Within DD-PBE0 on HSE06 geometries, the Y_{i} defect in diamond cubic Si [Fd-3m] (charge 0, spin 3/2, about Td symmetry, nucleus: Si with 4 Si at 2.33 to 2.35 Å, 4.56 Å from the atom with the most spin, mean of 12 alike) (remark: the ground state is unsure; probably depends on the cell's size; the isotropic part lacks core polarization) is found to have an isotropic ²⁹Si hyperfine coupling a of -8.20 MHz and an axial ²⁹Si hyperfine coupling b (A∥ = a + 2b) of 0.04 MHz.